DFT results

PET-OMat-S (machine-learned potential) predicts that In5AlP6 [P3m1, No. 156] has a shear modulus (Hill average) of 32.93 GPa, a Young's modulus (Hill average) of 83.82 GPa, an elastic constant C11 of 110.9 GPa, an elastic constant C12 of 39.87 GPa, an elastic constant C13 of 32.03 GPa and an elastic constant C33 of 123.5 GPa.

MACE-MPA-0 (machine-learned potential) gives GaAl2B3Sb6 [P3m1] a shear modulus (Hill average) of 26.96 GPa, a Young's modulus (Hill average) of 71.24 GPa, an elastic constant C11 of 90.80 GPa, an elastic constant C12 of 41.53 GPa, an elastic constant C13 of 52.07 GPa and an elastic constant C33 of 145.4 GPa.

r2SCAN+rVV10 predicts that Ge2SbInS5 [P3m1, No. 156] has a shear modulus (Hill average) of 18.78 GPa, a Young's modulus (Hill average) of 48.50 GPa, an elastic constant C11 of 93.58 GPa, an elastic constant C12 of 48.39 GPa, an elastic constant C13 of 25.17 GPa and an elastic constant C33 of 32.02 GPa.

MACE-MPA-0 (machine-learned potential) gives GaAlS3 [Cm, No. 8] a shear modulus (Hill average) of 30.54 GPa, a Young's modulus (Hill average) of 80.07 GPa, a Poisson's ratio (Hill average) of 0.311, a longitudinal speed of sound in a polycrystal of 5.843 km/s, a transverse speed of sound in a polycrystal of 3.061 km/s and an elastic Debye temperature of 377.7 K.

r²SCAN predicts that MgO has a shear modulus (Hill average) of 135.2 GPa, a Young's modulus (Hill average) of 319.3 GPa, an elastic constant C11 of 311.1 GPa, an elastic constant C12 of 94.67 GPa and an elastic constant C44 of 156.8 GPa. Experimentally, it has a shear modulus of 131 GPa (periclase, 298 K, isotropic aggregate (VRH)), a Young's modulus of 300 GPa (298 K), a C11 of 297.08 GPa (single crystal, 298 K), a C12 of 95.36 GPa (single crystal, 298 K) and a C44 of 156 GPa (cubic, single crystal, 298 K).

rev-vdW-DF2 gives gray Se a shear modulus (Hill average) of 15.80 GPa, a Young's modulus (Hill average) of 38.95 GPa, an energy relative to the P3221 structure of -0.06 meV/atom and a Poisson's ratio (Hill average) of 0.232. Experiment gives it a shear modulus of 6.6 GPa (trigonal gray, polycrystal), a Young's modulus of 23.4 GPa (hexagonal, isotropic average of single-crystal elastic constants, ultrasonics) and a Poisson's ratio of 0.27 (trigonal, isotropic value calculated from elastic data).

GFN1-xTB (tight binding) gives InAuAl2P4 [Pmm2, No. 25] a shear modulus (Hill average) of 17.11 GPa and a Young's modulus (Hill average) of 47.67 GPa.

SevenNet-0+D3(BJ) (machine-learned potential) predicts that double perovskite Ba2ScNbO6 [Fm-3m] has a shear modulus (Hill average) of 85.14 GPa, a Young's modulus (Hill average) of 213.8 GPa, a Poisson's ratio (Hill average) of 0.255, a longitudinal speed of sound in a polycrystal of 6.600 km/s, a transverse speed of sound in a polycrystal of 3.783 km/s and an elastic Debye temperature of 516.7 K.